{"formula": "gas-phase dissociation SiCl3(NHMe) → SiCl3 + NHMe", "xc": "B2GP-PLYP-D3(BJ)//ωB97X-D3(BJ)", "remark": "not checked against measurements", "ΔE_diss(0 K) [eV]": 4.41}
{"formula": "the gas-phase dissociation TaCl4(OSiMe3) → TaCl3(OSiMe3) + Cl", "xc": "PBE0-D3(BJ)//ωB97X-D3(BJ)", "remark": "not checked against measurements", "ΔE_diss(0 K) [eV]": 4.00}